formula & space group & method & remark & mixing enthalpy with respect to I4mm ZrTa3Si4Te4 and I4mm ZrTa3Ge4Te4 [meV per atom] \\
\hline
ZrTa3Si2Ge2Te4 & Fmm2, #42 & SOGGA11 & doubtful: it includes the strain energy of another functional's geometry & 4.376 \\